First-principles data

When NaCaP3O9 (space group P-1) is calculated with DFT (r2SCAN), the second-order elastic constant C11 is 171 GPa, the second-order elastic constant C12 is 32.3 GPa, the second-order elastic constant C13 is 35.8 GPa, the second-order elastic constant C22 is 101 GPa, the second-order elastic constant C23 is 33.5 GPa and the second-order elastic constant C33 is 87.0 GPa.

We ran DFT (r2SCAN) on Sr2Mg17 (space group P63/mmc) and found that its second-order elastic constant C11 is 68.4 GPa, its second-order elastic constant C12 is 20.2 GPa, its second-order elastic constant C13 is 13.1 GPa, its second-order elastic constant C33 is 77.0 GPa and its second-order elastic constant C44 is 20.0 GPa.

We ran DFT (r2SCAN) on Ca2Ru3O8 (space group C2/m) and found that its second-order elastic constant C46 is 7.0 GPa.

When HfNiGe (space group Pnma) is calculated with DFT (r2SCAN), the second-order elastic constant C11 is 279 GPa, the second-order elastic constant C12 is 115 GPa, the second-order elastic constant C13 is 102 GPa, the second-order elastic constant C22 is 270 GPa, the second-order elastic constant C23 is 136 GPa and the second-order elastic constant C33 is 297 GPa.